First-principles data

formula & space group & method & remark & result \\
\hline
CoPdNi$_{4}$Si$_{12}$ (cobalt palladium nickel silicide) & #65 & DFT-r2SCAN & - & Pd–neighbour distance averaged over the 8 closest atoms 2.445 Å \\
CaH$_{4}$CdO$_{4}$ & #10 & DFT (LDA) & doubtful: it includes the strain energy of another functional's geometry & formation energy from the elements -1.70 eV per atom \\